DFT results

When Ba3ZrTi2O9 (space group Pmm2) (-2% uniaxial strain along [001]) is calculated with PET-OMAD-S (machine-learned potential), the energy relative to the unstrained structure is 2.726 meV per atom and the stress along the uniaxial loading direction (positive for tension) is -3.372 GPa. When C11b niobium disilicide (space group I4/mmm) (biaxially strained by +1% in the (001) plane, cell otherwise fixed) is calculated with PET-OMat-S (machine-learned potential) (remark: without LO-TO splitting), the ω_max(Γ) is 325 cm-1. We ran PBE on ZrAl2MgO6 (space group R32) and found that its hole eff. mass (directional harmonic avg.) is 0.866 m₀. When LiBGeO4 (space group I-4) (+4.5% shear strain between [110] and [001]) is calculated with PBE, the minimum optical phonon frequency ω_min at the Γ point (imaginary modes negative) is 230.1 cm-1, the one-third of the trace of the high-frequency dielectric tensor is 3.035 and the n_avg (long-wavelength limit, mean over directions) is 1.742. In experiments on unstrained LiBGeO4 (I-4), the refractive index is 1.6857 (at 589 nm, middle principal value).